amorphous SiO2 surface with an OH density of 4.1 nm⁻², pyrrole adsorbed, 1.45 nm² supercell, gas pressure 10 Pa by transition-state theory on r2SCAN+rVV10 (remark: not checked against measurements; one patch of a glass that a learned potential made; the reference surface relaxed to a lower form; the slab has a lower form) → log10 of the equilibrium site occupancy (fraction of sites) by the intact molecule at 250 °C, neglecting reactions -4.2